First-principles data

| Compound | Case | Theory | Remark | ⁶⁷Zn quadrupole coupling constant (C_Q) [MHz] |
|---|---|---|---|---|
| a-InGaZnO₄ (cooling rate 3 K/ps) | Zn atom (bonded to 4 O; 3.05 Å from the defect) at interstitial H (charge +1; as a hydroxyl; nearest metals Zn at 2.3 Å, In at 2.7 Å, In at 2.7 Å, In at 2.8 Å and Zn at 3.0 Å) | HSE06 on r²SCAN geometries | such values missed their lab check; a learned potential made the glass | 28.9 |